Simulation summary

[HSE06 hybrid DFT] Tc(CO)3(OH)·H2O (space group I-4): theoretical band gap = 4.20 eV
[HSE06 hybrid DFT] K3Ce2NpSe6 (space group #12): theoretical band gap = 2.05 eV
[HSE06 hybrid DFT] Na2NbO3F (space group #129): theoretical band gap = 3.23 eV
[r2SCAN meta-GGA] Pr5Ga3 (space group #130) (remark: 4f levels left out): theoretical band gap = 0.00 eV
[r2SCAN meta-GGA] Sc6IrIn5 (space group Immm): theoretical band gap = 0.00 eV
[HSE06 hybrid DFT] Rb3Na2UF9 (space group #164): theoretical band gap = 3.65 eV
[HSE06 hybrid DFT] YAgTe2 (space group #166): theoretical band gap = 1.73 eV
[r2SCAN meta-GGA] SrRhF5 (space group #14): theoretical band gap = 1.95 eV
[HSE06 hybrid DFT] Pt4SnSi (space group #166): theoretical band gap = 0.00 eV
[r2SCAN meta-GGA] Ti3PdZn2 (space group #47): theoretical band gap = 0.00 eV
[HSE06 hybrid DFT] NiAs-type RhBi: theoretical band gap = 0.00 eV; vs expt.: band gap = 0 eV (B8_1, a metal, no gap)
[r2SCAN meta-GGA] Y2Fe12Co5 (space group R-3m): theoretical band gap = 0.00 eV